Calculated properties

H2O/2OH defect from one additional water molecule in amorphous In-Ga-Zn-O (cation composition 4:1:1), at a site beside a void where it rests at charge 0 as two hydroxyls, with O bonded to In at 2.29 Å, In at 2.30 Å, In at 2.36 Å, and O bonded to In at 2.16 Å, In at 2.26 Å, In at 2.29 Å, Fermi level at the conduction band minimum, against water vapour / DD-PBE0 (remark: a learned potential made the glass; not checked against measurements, and a related check on crystals missed; without dispersion; one site in one model; includes a lasting rearrangement of the glass) / E^f (q = 0) -1.18 eV
α-Al2O3 (#167), aluminum vacancy adjacent to a chlorine atom occupying an oxygen lattice site, charge -1, spin 1/2, about C1 symmetry, nucleus: Al with 6 O at 1.85 to 1.97 Å, 3.01 Å from the atom with the most spin / PBEsol on HSE06 geometries / aluminum-27 nuclear quadrupole coupling eQV_zz/h 1.54 MHz / Voronoi spin population of the atom -0.001 electrons
gaseous RuF2(NH2)⁻, triplet, anion of: amidodifluororuthenium / ωB97X-D3(BJ) / E_ZPE 0.763 eV / harmonic frequency of the softest vibrational mode 124 1/cm / largest harmonic wavenumber 3548 1/cm
non-crystalline In–Ga–Zn oxide with [In]:[Ga]:[Zn] = 3:1:2, O atom (bonded to 1 Ga and 2 Zn; 2.82 Å from the defect) at an O vacancy holding two H (charge 0; as two H on metals; the missing O was bonded to 2 In, 1 Ga and 1 Zn; nearest metals In at 2.1 Å, In at 2.1 Å, Ga at 2.3 Å, Zn at 2.8 Å and Ga at 3.3 Å) / DFT (r2SCAN) (remark: such values missed their lab check; a learned potential made the glass; includes a lasting rearrangement of the glass) / NQCC C_Q for ¹⁷O -3.10 MHz / EFG asymmetry parameter η 0.47